Calculated properties

[r²SCAN] Bi2TaHf3P2 (P3m1, No. 156): DOS within ~0.2 eV of EF = 0.311 states/eV per atom
[mBEEF] Ti3C2N (P-3m1): DOS within ~0.2 eV of EF = 0.216 states/eV per atom
[r²SCAN] ScLaSe2 (P4/mmm, No. 123): DOS within ~0.2 eV of EF = 0.731 states/eV per atom, average Fermi velocity = 5.264 10⁵ m/s, unscreened plasma energy averaged over polarisation directions = 5.151 eV, ħω_p,ab = 5.144 eV, unscreened plasma frequency along c = 5.164 eV, direction-averaged ρλ = 11.34 10⁻¹⁶ Ω m²
[SCAN+rVV10] OsYH6 (R-3m, No. 166): DOS within ~0.2 eV of EF = 0.087 states/eV per atom, spin polarisation near the Fermi level = -65.74 %, largest atomic spin magnetic moment = 0.865 μ_B